Calculated properties

According to anisotropic Eliashberg theory in r2SCAN, Li2Ta3S6 (P63/mcm) has a superconducting temperature by anisotropic Eliashberg theory in r2SCAN of 0.6 K. At the anisotropic Eliashberg theory in r2SCAN level, ScZrN$_{2}$ (R$\bar{3}$m, No. 166) shows a superconducting temperature by anisotropic Eliashberg theory in r2SCAN of 3.5 K. At the anisotropic Eliashberg theory in r2SCAN level, Ba$_{6}$IrAu (Fdd2, No. 43) shows a superconducting temperature by anisotropic Eliashberg theory in r2SCAN of 0.0 K. According to anisotropic Eliashberg theory in r2SCAN, Zr$_{6}$TaN$_{8}$ (Fm$\bar{3}$m, No. 225) has a superconducting temperature by anisotropic Eliashberg theory in r2SCAN of 9.3 K. At the anisotropic Eliashberg theory in r2SCAN level, Pd$_{2}$BeB (Amm2, No. 38) shows a superconducting temperature by anisotropic Eliashberg theory in r2SCAN of 1.2 K. At the anisotropic Eliashberg theory in r2SCAN level, LiAl2 (P63/mmc) shows a superconducting temperature by anisotropic Eliashberg theory in r2SCAN of 0.9 K. According to anisotropic Eliashberg theory in r2SCAN, Pt$_{7}$Ga (Fm$\bar{3}$m, No. 225) has a superconducting temperature by anisotropic Eliashberg theory in r2SCAN of 1.8 K. According to anisotropic Eliashberg theory in r2SCAN, PrPd4Te2 (P42/mnm) has a superconducting temperature by anisotropic Eliashberg theory in r2SCAN of 1.4 K. According to anisotropic Eliashberg theory in r2SCAN, FeNiSi4 (P4/mmm) has a superconducting temperature by anisotropic Eliashberg theory in r2SCAN of 0.9 K. According to anisotropic Eliashberg theory in r2SCAN, CaZn$_{10}$In (I4$_{1}$/amd, No. 141) has a superconducting temperature by anisotropic Eliashberg theory in r2SCAN of 0.0 K. At the anisotropic Eliashberg theory in r2SCAN level, Na$_{2}$LiMgB$_{6}$C$_{6}$ (Cm, No. 8) shows a superconducting temperature by anisotropic Eliashberg theory in r2SCAN of 64.6 K. At the anisotropic Eliashberg theory in r2SCAN level, Zr$_{2}$Nb$_{2}$C$_{3}$O (R$\bar{3}$m, No. 166) shows a superconducting temperature by anisotropic Eliashberg theory in r2SCAN of 9.5 K. At the anisotropic Eliashberg theory in r2SCAN level, ThHg$_{2}$ (P6$_{3}$/mmc, No. 194) shows a superconducting temperature by anisotropic Eliashberg theory in r2SCAN of 0.0 K. According to anisotropic Eliashberg theory in r2SCAN, Ta2V3Ge (P63/mmc) has a superconducting temperature by anisotropic Eliashberg theory in r2SCAN of 11.5 K. At the anisotropic Eliashberg theory in r2SCAN level, BaPr$_{2}$Se$_{3}$ (P$\bar{3}$m1, No. 164) shows a superconducting temperature by anisotropic Eliashberg theory in r2SCAN of 0.5 K. At the anisotropic Eliashberg theory in r2SCAN level, Cu5HgSn2Te4Se4 (P-42m) shows a superconducting temperature by anisotropic Eliashberg theory in r2SCAN of 0.0 K. According to anisotropic Eliashberg theory in r2SCAN, HfZrN$_{2}$ (R$\bar{3}$m, No. 166) has a superconducting temperature by anisotropic Eliashberg theory in r2SCAN of 13.4 K. According to anisotropic Eliashberg theory in r2SCAN, Zr$_{8}$N$_{7}$ (P4/mmm, No. 123) has a superconducting temperature by anisotropic Eliashberg theory in r2SCAN of 6.4 K. At the anisotropic Eliashberg theory in r2SCAN level, PdAu$_{3}$Be$_{4}$ (Im$\bar{3}$m, No. 229) shows a superconducting temperature by anisotropic Eliashberg theory in r2SCAN of 2.9 K. At the anisotropic Eliashberg theory in r2SCAN level, TiC$_{4}$ (R$\bar{3}$m, No. 166) shows a superconducting temperature by anisotropic Eliashberg theory in r2SCAN of 0.8 K. According to anisotropic Eliashberg theory in r2SCAN, Zr$_{2}$TaNb$_{6}$Pb (P4/mmm, No. 123) has a superconducting temperature by anisotropic Eliashberg theory in r2SCAN of 10.9 K. According to anisotropic Eliashberg theory in r2SCAN, Zr$_{2}$Mo$_{2}$SiC$_{3}$ (P6$_{3}$/mmc, No. 194) has a superconducting temperature by anisotropic Eliashberg theory in r2SCAN of 18.9 K. According to anisotropic Eliashberg theory in r2SCAN, LaBi$_{2}$ (Pnnm, No. 58) has a superconducting temperature by anisotropic Eliashberg theory in r2SCAN of 0.5 K. At the anisotropic Eliashberg theory in r2SCAN level, Nd$_{7}$Th (Fm$\bar{3}$m, No. 225) shows a superconducting temperature by anisotropic Eliashberg theory in r2SCAN of 6.2 K. According to anisotropic Eliashberg theory in r2SCAN, Ti$_{2}$Pt$_{9}$Sn (P4/mmm, No. 123) has a superconducting temperature by anisotropic Eliashberg theory in r2SCAN of 0.0 K. According to anisotropic Eliashberg theory in r2SCAN, ZrNb$_{2}$C$_{3}$ (P$\bar{3}$m1, No. 164) has a superconducting temperature by anisotropic Eliashberg theory in r2SCAN of 11.0 K. At the anisotropic Eliashberg theory in r2SCAN level, La$_{2}$Cu$_{2}$In (P4/mbm, No. 127) shows a superconducting temperature by anisotropic Eliashberg theory in r2SCAN of 2.2 K. At the anisotropic Eliashberg theory in r2SCAN level, LaCuSi2 (Cmcm) shows a superconducting temperature by anisotropic Eliashberg theory in r2SCAN of 0.4 K. According to anisotropic Eliashberg theory in r2SCAN, HfTa$_{2}$Nb$_{5}$ (R$\bar{3}$m, No. 166) has a superconducting temperature by anisotropic Eliashberg theory in r2SCAN of 12.9 K. According to anisotropic Eliashberg theory in r2SCAN, SrPd$_{2}$Sn (R$\bar{3}$m, No. 166) has a superconducting temperature by anisotropic Eliashberg theory in r2SCAN of 0.1 K. According to anisotropic Eliashberg theory in r2SCAN, Chevrel-phase HgMo$_{6}$S$_{8}$ has a superconducting temperature by anisotropic Eliashberg theory in r2SCAN of 19.0 K. As measured, HgMo6S8 (monoclinic Mo2S3 type) has a superconducting temperature of 6.3 K (synthesised at high pressure, not Chevrel phase). According to anisotropic Eliashberg theory in r2SCAN, Nb$_{2}$Ge (Fddd, No. 70) has a superconducting temperature by anisotropic Eliashberg theory in r2SCAN of 6.2 K. Measurements on Nb2Ge (phase not stated) find a superconducting temperature of 1.9 K.